First-principles data

Am2O2I (space group C2/m) / r2SCAN / electrons per atom (filled shells, I 5p) 5.2 / band centre from the Fermi level (filled shells, I 5p) -4.38 eV
IrAg2KF8 (space group P2/m, monoclinic) / r2SCAN / electrons per atom (filled shells, F 2p) 5.6 / band centre from the Fermi level (filled shells, F 2p) -4.35 eV
BiLi6KO6 (space group R-3m, rhombohedral) / r2SCAN / electrons per atom (filled shells, K 3p) 6.0 / band centre from the valence band top (filled shells, K 3p) -12.69 eV / electrons per atom (filled shells, Bi 6s) 1.0 / band centre from the valence band top (filled shells, Bi 6s) -8.12 eV / electrons per atom (filled shells, Bi 6p) 1.2 / band centre from the valence band top (filled shells, Bi 6p) -3.44 eV
C12H18F4O6 (space group P21212) / r²SCAN+rVV10 / electrons per atom (filled shells, C 2p) 2.6 / band centre from the valence band top (filled shells, C 2p) -4.34 eV / electrons per atom (filled shells, H 1s) 0.7 / band centre from the valence band top (filled shells, H 1s) -4.14 eV / electrons per atom (filled shells, O 2p) 4.6 / band centre from the valence band top (filled shells, O 2p) -3.09 eV
Al4PdIrY2 (space group Amm2, orthorhombic) / r2SCAN / electrons per atom (filled shells, Al 3p) 2.2 / band centre from the Fermi level (filled shells, Al 3p) -2.89 eV
MoInSr2O6 (space group P21/c, monoclinic) / r²SCAN+U / electrons per atom (filled shells, O 2p) 5.1 / band centre from the valence band top (filled shells, O 2p) -3.56 eV
CePb2S4 (space group Pbam, orthorhombic) / r²SCAN+rVV10 / electrons per atom (filled shells, S 3p) 4.6 / band centre from the valence band top (filled shells, S 3p) -2.05 eV
AgPoBr4 (space group Cccm) / r²SCAN+rVV10 / electrons per atom (filled shells, Ag 4d) 9.9 / band centre from the Fermi level (filled shells, Ag 4d) -2.72 eV / electrons per atom (filled shells, Po 6p) 3.1 / electrons per atom (filled shells, Br 4p) 5.4 / band centre from the Fermi level (filled shells, Br 4p) -3.09 eV
Bi2Mg2La (space group P-3m1, trigonal) / r²SCAN+rVV10 / electrons per atom (filled shells, Bi 6p) 4.4 / band centre from the Fermi level (filled shells, Bi 6p) -3.36 eV
C32H28F6N8O4Zn (space group P-1, triclinic) / r²SCAN+rVV10 / electrons per atom (filled shells, Zn 3d) 10 / band centre from the valence band top (filled shells, Zn 3d) -3.67 eV / electrons per atom (filled shells, C 2p) 2.6 / band centre from the valence band top (filled shells, C 2p) -4.73 eV / electrons per atom (filled shells, O 2p) 4.7 / band centre from the valence band top (filled shells, O 2p) -2.67 eV
BaPd5Sb2 (space group Immm) / r2SCAN / electrons per atom (filled shells, Ba 5p) 6.0 / band centre from the Fermi level (filled shells, Ba 5p) -13.50 eV / electrons per atom (filled shells, Pd 4d) 9.4 / band centre from the Fermi level (filled shells, Pd 4d) -2.84 eV / electrons per atom (filled shells, Sb 5s) 1.6 / band centre from the Fermi level (filled shells, Sb 5s) -10.01 eV
GaZn2PtY (space group Imm2, orthorhombic) / r2SCAN / electrons per atom (filled shells, Ga 4s) 1.4 / band centre from the Fermi level (filled shells, Ga 4s) -6.73 eV / electrons per atom (filled shells, Ga 4p) 2.9 / band centre from the Fermi level (filled shells, Ga 4p) -3.38 eV
TbSeO3Cl (space group Pnma, orthorhombic) / r2SCAN / electrons per atom (filled shells, O 2p) 4.9 / band centre from the valence band top (filled shells, O 2p) -2.37 eV
TlCs3F6 (space group I4/mmm, tetragonal) / r2SCAN / electrons per atom (filled shells, F 2p) 5.7 / band centre from the valence band top (filled shells, F 2p) -1.53 eV
Y2Ni2In (space group P4/mbm) / r2SCAN / electrons per atom (filled shells, In 5p) 2.4 / band centre from the Fermi level (filled shells, In 5p) -2.28 eV
PtK4P2S8 (space group P-1, triclinic) / r²SCAN+rVV10 / electrons per atom (filled shells, K 3p) 6.0 / band centre from the valence band top (filled shells, K 3p) -13.18 eV / electrons per atom (filled shells, Pt 5d) 8.7 / band centre from the valence band top (filled shells, Pt 5d) -2.28 eV / electrons per atom (filled shells, P 3p) 2.8 / electrons per atom (filled shells, S 3p) 4.7
Ga3Ag2Ca2 (space group C2/m, monoclinic) / r2SCAN / electrons per atom (filled shells, Ag 4d) 9.8 / band centre from the Fermi level (filled shells, Ag 4d) -5.33 eV / electrons per atom (filled shells, Ga 4s) 1.3 / band centre from the Fermi level (filled shells, Ga 4s) -6.42 eV / electrons per atom (filled shells, Ga 4p) 2.7 / band centre from the Fermi level (filled shells, Ga 4p) -2.67 eV
Ni6VNb (space group Pmm2, orthorhombic) / r2SCAN / electrons per atom (filled shells, Nb 4d) 4.5 / band centre from the Fermi level (filled shells, Nb 4d) -3.37 eV / electrons per atom (filled shells, V 3d) 3.9 / band centre from the Fermi level (filled shells, V 3d) -2.43 eV / electrons per atom (filled shells, Ni 3d) 8.8 / band centre from the Fermi level (filled shells, Ni 3d) -2.27 eV
ULaK2Te4 (space group P2/m, monoclinic) / r²SCAN+rVV10 / electrons per atom (filled shells, U 5f) 3.2 / band centre from the valence band top (filled shells, U 5f) -0.22 eV / electrons per atom (filled shells, Te 5s) 1.7 / band centre from the valence band top (filled shells, Te 5s) -11.09 eV / electrons per atom (filled shells, Te 5p) 4.7 / band centre from the valence band top (filled shells, Te 5p) -2.69 eV
Al3PdIr2Sc3 (space group P-62m, hexagonal) / r2SCAN / electrons per atom (filled shells, Sc 3d) 1.8 / band centre from the Fermi level (filled shells, Sc 3d) -2.47 eV / electrons per atom (filled shells, Ir 5d) 8.2 / band centre from the Fermi level (filled shells, Ir 5d) -2.92 eV / electrons per atom (filled shells, Pd 4d) 9.3 / band centre from the Fermi level (filled shells, Pd 4d) -4.26 eV
Mo2NaRb3O8 (space group P-3m1, trigonal) / r2SCAN / electrons per atom (filled shells, Rb 4p) 6.0 / band centre from the valence band top (filled shells, Rb 4p) -8.21 eV / electrons per atom (filled shells, Mo 4d) 3.5 / band centre from the valence band top (filled shells, Mo 4d) -2.97 eV / electrons per atom (filled shells, O 2p) 4.9 / band centre from the valence band top (filled shells, O 2p) -1.28 eV
PtFe2 (space group Fd-3m, cubic) / r2SCAN / electrons per atom (filled shells, Fe 3d) 6.7 / band centre from the Fermi level (filled shells, Fe 3d) -2.74 eV / electrons per atom (filled shells, Pt 5d) 9.0 / band centre from the Fermi level (filled shells, Pt 5d) -3.53 eV
Ga5Ag7Ca (space group Imm2, orthorhombic) / r2SCAN / electrons per atom (filled shells, Ag 4d) 9.8 / band centre from the Fermi level (filled shells, Ag 4d) -5.33 eV / electrons per atom (filled shells, Ga 4s) 1.2 / band centre from the Fermi level (filled shells, Ga 4s) -6.89 eV / electrons per atom (filled shells, Ga 4p) 2.6 / band centre from the Fermi level (filled shells, Ga 4p) -3.78 eV
K2ThTeO6 (space group Fm-3m) / r2SCAN / electrons per atom (filled shells, K 3p) 6.0 / band centre from the valence band top (filled shells, K 3p) -11.62 eV / electrons per atom (filled shells, Th 6d) 1.5 / band centre from the valence band top (filled shells, Th 6d) -2.79 eV / electrons per atom (filled shells, Th 5f) 0.7 / band centre from the valence band top (filled shells, Th 5f) -1.81 eV